Simulation summary

SrAl2S4 (space group I422), +0.8% biaxial strain parallel to (110) by DFT (r2SCAN) => (110) out-of-plane strain -0.539 %